Zr10Si7 (P-31m), neutral Zr vacancy (site 1 of 3), 34-atom cell by r2SCAN => DOS near E_F (about ±0.4 eV) 0.558 states/eV per atom
tetragonal Na2AgAsS4(100) surface (I-4), thickness t = 10.5 Å by r2SCAN => computed minimum direct energy gap 1.806 eV
monoclinic Li2CaBr4 (C2/m) by HSE06 => mean atomic volume 29.5 Å^3/atom
rhombohedral TaW4S9Te (R3m), neutral tellurium-on-tungsten antisite (Te_W) (site 1 of 4), 45-site supercell by rVV10 => DOS near E_F (about ±0.4 eV) 0.226 states/eV per atom